DFT results

* monoclinic SiTeS (space group P2_1/c, No. 14): the Bethe-Salpeter equation (on r2SCAN's bands) lowest singlet exciton binding energy from the Bethe–Salpeter equation 0.340 eV, singlet–triplet exchange splitting of the lowest exciton 138.5 meV, lowest bright exciton oscillator strength for optimally polarised light 0.6 per nm³, first bright exciton's total oscillator strength 0.20 per nm³, energy spacing from the lowest singlet exciton (S1) to the first nondark one 45 meV, energy separation from S1 to the first bright excitonic state 227 meV